We ran DD-PBE0 on HSE06 geometries on a Tc-for-Ti substitution (Tc$_\text{Ti}$) in rutile (titanium(IV) oxide) (charge +1, spin 1, about C2 symmetry, nucleus: Tc with 6 O at 1.85 to 2.04 Å, part of the defect and with the most spin) (remark: not checked against measurements) and found that its eQV_zz/h for the technetium-99 nucleus is 28.7 MHz.